First-principles data

formula & symmetry & experiment & theory & remark & energy of formation [eV per atom] \\
\hline
monoclinic Sn$_{2}$Ge$_{3}$Se$_{2}$TeS$_{2}$ & Cm, #8 & - & PET-OMat-S (machine-learned potential) & - & -0.25 \\
cubic NbVTa$_{2}$ & Fm$\bar{3}$m, #225 & - & r²SCAN & - & 0.05 \\
hexagonal HfPdZn$_{4}$ & P6/mmm, #191 & - & MACE-MPA-0 (machine-learned potential) & - & -0.31 \\
SrMg2Sb2 & I4/mmm & - & HSE06 & - & -0.77 \\
orthorhombic SrMnCoAs$_{2}$ & F222, #22 & - & SevenNet-0 (machine-learned potential) & - & -0.61 \\
PbCd3Zn2Se6 & Cm & - & PBEsol & - & -0.53 \\
tetragonal cadmium silicon phosphide (CdSiP$_{2}$) & I$\bar{4}$2d, #122 & formation enthalpy -108.8 kJ/mol & PBEsol & - & -0.21 \\
Li2PtSb & F-43m & - & rev-vdW-DF2 & - & -0.59 \\
Ba2Sr2SbBr5 & Immm & - & r²SCAN & - & -2.29 \\
trigonal RbCdInF$_{6}$ & P312, #149 & - & r²SCAN & - & -2.75 \\
hexagonal Y$_{3}$PdAl$_{5}$ & P$\bar{6}$2m, #189 & - & PET-MAD-S 1.6 (machine-learned potential) & - & -0.71 \\
tetragonal MgZnSi$_{2}$P$_{4}$ & I$\bar{4}$, #82 & - & HSE06 & - & -0.43 \\
tetragonal In$_{2}$CuO$_{4}$ & P4/ncc, #130 & - & HSE06 & not the ground state & -1.28 \\
trigonal Li$_{2}$BaCaP$_{2}$ & P$\bar{3}$m1, #164 & - & PBEsol & - & -0.99 \\
cubic platinum digermanide (PtGe$_{2}$) & Fm$\bar{3}$m, #225 & - & r²SCAN & - & -0.27 \\
rhombohedral Ga$_{4}$Al$_{3}$P$_{7}$ & R3m, #160 & - & LDA & doubtful: it includes the strain energy of another functional's geometry & -0.51 \\
Ti2CSi & P63/mmc & - & r²SCAN & - & -0.90 \\
orthorhombic TaNb$_{3}$V$_{4}$Al$_{4}$ & Pmm2, #25 & - & r²SCAN+SOC & - & -0.25 \\
tetragonal TaHfW$_{4}$Mo$_{2}$ & P$\bar{4}$m2, #115 & - & PET-MAD-S 1.6 (machine-learned potential) & - & -0.06 \\
Nb3W3Ge2Si & P-62m & - & MACE-MPA-0 (machine-learned potential) & - & -0.30 \\
monoclinic Ba$_{2}$Cu$_{2}$SSe$_{2}$ & C2/m, #12 & - & PBEsol & - & -1.24 \\
orthorhombic LaYIn$_{2}$S$_{6}$ & Pmn2$_{1}$, #31 & - & PBEsol & - & -1.37 \\
HfIrPdIn & F-43m & - & HSE06 & - & -0.82 \\
tetragonal MgYZn$_{2}$Al & I$\bar{4}$m2, #119 & - & r²SCAN & - & -0.36 \\